compound & space group & system & theory & remark & result \\
\hline
K2NiF4-type Eu$_2$TiO$_4$ & - & (001) slab & RPBE & - & non-dissociative CO$_2$ adsorption energy with the RPBE functional -1.05 eV \\
orthorhombic Lu$_3$Fe$_2$Ge$_7$ & Cmmm & - & r²SCAN & - & largest local moment 1.37 Bohr magnetons; μ$_{0M}$ 0.00 T; abs((N_↑ − N_↓)/(N_↑ + N_↓)) at E$_F$ 0.00 %; energy of the lowest non-ferromagnetic order relative to the ferromagnetic state -25 meV per magnetic atom \\
monoclinic Zn$_{17}$CrW$_{18}$N$_{36}$ & C2/m & (001) slab & r²SCAN & - & surface energy per unit area 1.82 J/m² \\
tetragonal Hf$_4$TiRhSb$_2$ & I4/mcm & NSP calculation & r²SCAN & - & average volume per atom 20.1 Å³/atom \\
hexagonal CeNi$_2$Zn & P6$_3$/mmc & - & r²SCAN & - & magnetic moment per atom 0.00 μ_B/atom \\
PrIr2Sb2 & P4/nmm & - & r²SCAN & 4f moments left out & magnetic moment per atom 0.00 μ_B/atom \\
monoclinic CrTiTe$_4$ & C2/m & scheme: MBD-FI, parts: layers & HSE06 without dispersion (on r2SCAN+rVV10's structures) & - & HSE06 exfoliation energy without dispersion correction -0.4 meV Å⁻² \\
orthorhombic La$_2$Pd$_4$Zn$_5$ & Fmmm & - & r²SCAN & - & bulk modulus K 99 GPa \\
NaCo2In9 & P6/mmm, hexagonal & - & r2SCAN+rVV10 & - & enthalpy of formation -0.06 eV/atom \\
orthorhombic YIrZn$_2$ & Cmcm & (010) slab & RPBE & - & non-dissociative N$_2$ adsorption energy with the RPBE functional -0.21 eV \\
tetragonal VNi$_{15}$Ge$_4$ & P4/mmm & - & r²SCAN & - & average volume per atom 11.0 Å³/atom \\
monoclinic Ag$_2$CdSiSe$_3$S & Cm & Cu substituting for Cd ($\mathrm{Cu_{Cd}}$) & the study of a defect in HSE06 (with r2SCAN+rVV10's lattice and size correction) & - & defect acceptor ionization energy E$_A$ − E$_V$ calculated with HSE06 0.38 eV; HSE06 trap depth of the deepest defect level, relative to the nearest band edge 0.38 eV \\
K2NiF4-type Sr$_2$CrO$_4$ & - & - & r²SCAN & - & theoretical density 5.38 g/cm³; energy relative to competing phases -8 meV atom⁻¹; cohesive energy 5.44 eV/atom; total density of states (TDOS) at E$_F$ 0.22 per eV per atom \\
rhombohedral Zr$_3$N$_2$ & R$\bar{3}$c & face: (0 0 1) & r²SCAN & - & surface energy of the most stable (001) termination 2.21 J/m² \\
rhombohedral Ta$_2$W$_4$Mo & R$\bar{3}$m & - & r²SCAN & - & modulus of rigidity 124 GPa; modulus of elasticity in tension 324 GPa \\
tetragonal Nb$_2$Te & P4/nmm & (001) slab & r2SCAN+D4 & - & surface energy per unit area 0.20 J/m² \\
rhombohedral Ba$_7$Sr$_8$CaO$_{16}$ & R$\bar{3}$m & - & r2SCAN0 & - & theoretical band gap 4.93 eV \\
orthorhombic SrCu$_3$O$_4$ & Cmmm & - & r²SCAN & - & enthalpy of formation -1.33 eV/atom \\
Na3SnF7 & Imma & - & HSE & - & theoretical band gap 6.96 eV \\
GdBiS3 & R3c & - & r2SCAN+rVV10 & - & CB to CB+1 separation ΔE at the CBM k-point 0.18 eV; minimum VB1–VB2 splitting over states near the VBM 0.23 eV; hole effective mass in the lightest direction 0.50 m_0; hole effective mass in the heaviest direction 0.59 m_0; absolute VBM offset between spin channels 0.00 eV; energy separation to the next band at the valence band maximum 0.41 eV \\
cubic KSbO$_3$ & Fd$\bar{3}$m & - & HSE & - & theoretical smallest direct gap 3.49 eV; theoretical band gap with SOC 3.22 eV \\
LiVN2 & Pna21 & - & r²SCAN & - & modulus of rigidity 51 GPa; modulus of elasticity in tension 128 GPa \\
rhombohedral CdAlSbTe & R3m & - & a search for surface states (r2SCAN+rVV10, from the crystal's gap and with no slab) & with no slab calculated & theoretical surface electronic gap from a semilocal exchange-correlation functional 0.00 eV \\
triclinic Nd$_8$AlCr$_7$O$_{24}$ & P$\bar{1}$ & (201) slab & r2SCAN+U & - & surface energy per unit area 1.58 J/m² \\